First-principles data

1. HfO2 on GaAs(110), Hf atom (bonded to 6 O at 2.03 to 2.33 Å and 1 As at 2.82 Å; 1.7 Å into the amorphous HfO2 from the interface) in a stack: HSE06 ΔSCF (remark: atoms' shifts narrowly missed their lab check; one small model of the interface; the frozen core made Hf's shifts 21% too large in test molecules) core-level shift (CLS) of Hf 4f from its mean binding energy at interior sites of the amorphous HfO2 -0.37 eV
2. cubic aluminum in Fm-3m, free-standing (110) nanofilm (thickness 0.71 nm), 5-layer slab: PBEsol on rescaled r2SCAN geometries (remark: not checked against measurements) excess energy with respect to bulk at 0 K 0.320 eV atom⁻¹, surface excess energy based on nominal area at 0 K 1.12 J m⁻²
3. silicon-I, Ge in an interstitial position, spin-polarized, total moment 0 μB at charge state 0 and 1 μB at charge state -1: r2SCAN (remark: one charge would lose its carrier to a band; such energies were too low in their lab check) Eem for hole capture at q = -1 (vertical, if radiative) 0.77 eV
4. CoF(g) + e⁻ → Co(g) + F⁻(g): PBE0-D3(BJ)//ωB97X-D3(BJ) (remark: not checked against measurements; a ground state's spin is unsure) Eth (thermochemical, 0 K) 1.31 eV